Computed values

* ordered Si0.5Ge0.5 (P3m1, no. 156): DFT-PBE calculated band gap Eg 0.59 eV [measured: Si0.5Ge0.5 (alloy, amorphous): optical gap = 1.45 eV (film, hydrogenated a-Si,Ge:H, about 50 at.% Ge, glow discharge, Tauc plot)]
* ordered In0.75Ga0.25Se0.75S0.25 (P3m1, no. 156): GW (G0W0 from PBEsol) calculated band gap Eg 0.96 eV